First-principles data

1. orthorhombic RbCaBr3 (rubidium calcium bromide) in Pnma, orthorhombic: DFT-r2SCAN electronic part of the relative permittivity at the r²SCAN level 2.82
2. orthorhombic LiCaBi in Pnma, orthorhombic: DFT-r2SCAN electronic part of the relative permittivity at the r²SCAN level 10.52